Calculated properties

CaFe3ZnAl in P2/m, no. 10 by r²SCAN -> lowest optical phonon at the zone centre (negative if imaginary) 129.9 cm⁻¹
Ni5Pt3Al2 in Pm, no. 6 by PET-OMat-S (machine-learned potential) -> transverse speed of sound in a polycrystal 2.288 km/s, elastic Debye temperature 327.5 K
Ca2SSe in R-3m, no. 166, +1.5% uniaxial strain along [0001] by LDA -> energy relative to the unstrained cell 1.325 meV/atom, uniaxial stress, positive in tension 1.244 GPa
In2Al4N5P in P3m1, no. 156 by revTPSS -> density of states within about 0.4 eV of the Fermi level 0.058 states/eV per atom
Cu2InAlOSe3 in P1, no. 1 by LDA -> energy of formation -0.73 eV per atom
CdZnSeTe in P3m1 by r2SCAN+D3(BJ)+SOC -> calculated smallest direct gap 0.431 eV
La2Au3Ga in Pmm2, no. 25 by OFR2 -> energy of formation -0.86 eV per atom
Cu2CaCl4 in P-42m, no. 111 by LDA -> mean electron mass 0.35 electron masses